formula; symmetry; method; result
monoclinic RbLa2NbO6; C2/m; r2SCAN shifted to the HSE06 gap; "n∞ 1.97; high-frequency dielectric constant 3.87; refractive index at a wavelength of 589 nm 2.00; birefringence in the long-wavelength limit 0.017; birefringence value (Δn) at λ = 589 nm 0.020; reciprocal dispersive power 37"
α-Rb2C2O4; -; r2SCAN shifted to the HSE06 gap; "n∞ 1.56; high-frequency dielectric constant 2.43; refractive index at a wavelength of 589 nm 1.57; birefringence in the long-wavelength limit 0.026; birefringence value (Δn) at λ = 589 nm 0.028; reciprocal dispersive power 57"
orthorhombic MgZnTe2; Pmn21; r2SCAN+rVV10 shifted to the HSE06 gap; "n∞ 2.49; high-frequency dielectric constant 6.18; refractive index at a wavelength of 589 nm 2.68; birefringence in the long-wavelength limit 0.029; birefringence value (Δn) at λ = 589 nm 0.041; optical absorption edge at 1 μm⁻¹ (direct transitions only) 2.75 eV"
monoclinic AgCuP2S6; C2/c; r2SCAN shifted to the HSE06 gap; "n∞ 2.62; high-frequency dielectric constant 6.86; refractive index at a wavelength of 589 nm 2.87; birefringence in the long-wavelength limit 0.102; birefringence value (Δn) at λ = 589 nm 0.109; optical absorption edge at 1 μm⁻¹ (direct transitions only) 2.71 eV"
Sr2SnO(PO4)2; C2/c; r2SCAN shifted to the HSE06 gap; "n∞ 1.71; high-frequency dielectric constant 2.93; refractive index at a wavelength of 589 nm 1.73; birefringence in the long-wavelength limit 0.020; birefringence value (Δn) at λ = 589 nm 0.021; reciprocal dispersive power 66"
monoclinic RbLiNpCl5; C2/c; r2SCAN+rVV10 shifted to the HSE06 gap; "n∞ 1.63; high-frequency dielectric constant 2.66; refractive index at a wavelength of 589 nm 1.65; birefringence in the long-wavelength limit 0.031; birefringence value (Δn) at λ = 589 nm 0.035; reciprocal dispersive power 42"
trigonal NaErMgCl6; P-31c; r2SCAN+rVV10 shifted to the HSE06 gap; "n∞ 1.70; high-frequency dielectric constant 2.90; refractive index at a wavelength of 589 nm 1.72; birefringence in the long-wavelength limit 0.021; birefringence value (Δn) at λ = 589 nm 0.023; reciprocal dispersive power 46"
triclinic C12H15F3N4O2Sn; P-1; r2SCAN+rVV10 shifted to the HSE06 gap; "n∞ 1.67; high-frequency dielectric constant 2.79; refractive index at a wavelength of 589 nm 1.70; birefringence in the long-wavelength limit 0.152; birefringence value (Δn) at λ = 589 nm 0.165; reciprocal dispersive power 38"
CsAgTiCl6; P312; r2SCAN+rVV10 shifted to the HSE06 gap; "n∞ 1.84; high-frequency dielectric constant 3.37; refractive index at a wavelength of 589 nm 1.99; birefringence in the long-wavelength limit 0.093; birefringence value (Δn) at λ = 589 nm 0.213; optical absorption edge at 1 μm⁻¹ (direct transitions only) 2.52 eV"
trigonal PbFePtO6; P-3; r2SCAN shifted to the HSE06 gap; "n∞ 3.46; high-frequency dielectric constant 12.0; refractive index at a wavelength of 589 nm 4.75; birefringence in the long-wavelength limit 0.064; birefringence value (Δn) at λ = 589 nm 0.390; optical absorption edge at 1 μm⁻¹ (direct transitions only) 1.38 eV"
triclinic WSe6AtCl6; P-1; r2SCAN+rVV10 shifted to the HSE06 gap; "n∞ 2.57; high-frequency dielectric constant 6.60; refractive index at a wavelength of 589 nm 3.03; birefringence in the long-wavelength limit 0.284; birefringence value (Δn) at λ = 589 nm 0.475; optical absorption edge at 1 μm⁻¹ (direct transitions only) 1.33 eV"
tetragonal Ba4PuCl10; I4/m; r2SCAN+rVV10 shifted to the HSE06 gap; "n∞ 1.78; high-frequency dielectric constant 3.17; refractive index at a wavelength of 589 nm 1.93; birefringence in the long-wavelength limit 0.005; birefringence value (Δn) at λ = 589 nm 0.013; optical absorption edge at 1 μm⁻¹ (direct transitions only) 2.00 eV"
monoclinic K2UO2F4; C2/m; r2SCAN shifted to the HSE06 gap+SOC; "n∞ 1.57; high-frequency dielectric constant 2.48; refractive index at a wavelength of 589 nm 1.59; birefringence in the long-wavelength limit 0.170; birefringence value (Δn) at λ = 589 nm 0.176; reciprocal dispersive power 60"
Fr2YAgCl6; Fm-3m; r2SCAN+rVV10 shifted to the HSE06 gap; "n∞ 1.76; high-frequency dielectric constant 3.11; refractive index at a wavelength of 589 nm 1.79; reciprocal dispersive power 43; optical absorption edge at 1 μm⁻¹ (direct transitions only) 5.76 eV; calculated absorption onset relative to the band gap 0.45 eV"
trigonal Ba3CaP2N6; P-3m1; r2SCAN shifted to the HSE06 gap; "n∞ 2.11; high-frequency dielectric constant 4.44; refractive index at a wavelength of 589 nm 2.19; birefringence in the long-wavelength limit 0.161; birefringence value (Δn) at λ = 589 nm 0.187; optical absorption edge at 1 μm⁻¹ (direct transitions only) 3.36 eV"
monoclinic Ag2CrTi2S6; C2/m; r2SCAN shifted to the HSE06 gap; "n∞ 3.10; high-frequency dielectric constant 9.61; refractive index at a wavelength of 589 nm 3.65; birefringence in the long-wavelength limit 0.355; birefringence value (Δn) at λ = 589 nm 0.718; optical absorption edge at 1 μm⁻¹ (direct transitions only) 1.66 eV"
monoclinic AgCoF5; C2/c; r2SCAN+U shifted to the HSE06 gap; "n∞ 1.79; high-frequency dielectric constant 3.19; refractive index at a wavelength of 589 nm 1.87; birefringence in the long-wavelength limit 0.401; birefringence value (Δn) at λ = 589 nm 0.498; reciprocal dispersive power 11"
rhombohedral Pb3As2Te6; R-3m; r2SCAN+rVV10 shifted to the HSE06 gap; "n∞ 6.26; high-frequency dielectric constant 39.2; refractive index at a wavelength of 589 nm 4.70; birefringence in the long-wavelength limit 0.233; birefringence value (Δn) at λ = 589 nm 0.533; optical absorption edge at 1 μm⁻¹ (direct transitions only) 0.62 eV"
monoclinic SrRh(PO4)2; C2/m; r2SCAN shifted to the HSE06 gap; "n∞ 2.08; high-frequency dielectric constant 4.31; refractive index at a wavelength of 589 nm 2.48; birefringence in the long-wavelength limit 0.388; birefringence value (Δn) at λ = 589 nm 1.142; optical absorption edge at 1 μm⁻¹ (direct transitions only) 1.58 eV"
Li2Nb(PO4)2; Pnnm; r2SCAN shifted to the HSE06 gap; "n∞ 1.70; high-frequency dielectric constant 2.89; refractive index at a wavelength of 589 nm 1.76; birefringence in the long-wavelength limit 0.029; birefringence value (Δn) at λ = 589 nm 0.036; optical absorption edge at 1 μm⁻¹ (direct transitions only) 2.31 eV"
monoclinic Zn3AsAt3; Pm; r2SCAN+rVV10 shifted to the HSE06 gap; "n∞ 2.57; high-frequency dielectric constant 6.59; refractive index at a wavelength of 589 nm 2.88; birefringence in the long-wavelength limit 0.036; birefringence value (Δn) at λ = 589 nm 0.069; optical absorption edge at 1 μm⁻¹ (direct transitions only) 1.92 eV"
monoclinic Y6O5F8; P21/c; r2SCAN shifted to the HSE06 gap; "n∞ 1.73; high-frequency dielectric constant 2.98; refractive index at a wavelength of 589 nm 1.74; birefringence in the long-wavelength limit 0.036; birefringence value (Δn) at λ = 589 nm 0.038; reciprocal dispersive power 62"
monoclinic Rb3Ce2AcSe6; C2/m; r2SCAN+rVV10 shifted to the HSE06 gap; "n∞ 2.02; high-frequency dielectric constant 4.09; refractive index at a wavelength of 589 nm 2.08; birefringence in the long-wavelength limit 0.086; birefringence value (Δn) at λ = 589 nm 0.100; reciprocal dispersive power 25"
monoclinic CsMnFe2Br8; Cm; r2SCAN+U+rVV10 shifted to the HSE06 gap; "n∞ 1.93; high-frequency dielectric constant 3.72; refractive index at a wavelength of 589 nm 2.08; birefringence in the long-wavelength limit 0.028; birefringence value (Δn) at λ = 589 nm 0.143; optical absorption edge at 1 μm⁻¹ (direct transitions only) 1.74 eV"